First-principles data

Task: estimate the HSE06 result for a pair made of antisite C on the Si sublattice and interstitial C in 4H-silicon carbide (4H polytype, charge +1, spin 1/2, on the quasi-cubic site of Si, about Cs symmetry, nucleus: C with 1 C at 1.52 Å and 3 Si at 1.88 to 1.98 Å, 1.52 Å from the atom with the most spin, mean of 2 alike).
Answer: ¹³C hyperfine A-tensor eigenvalue closest to zero -7.83 MHz, ¹³C hyperfine tensor eigenvalue with the second-largest absolute value -17.6 MHz, largest-magnitude principal value of the ¹³C hyperfine tensor -19.3 MHz and core-polarization contribution to the ¹³C isotropic hyperfine coupling constant -0.69 MHz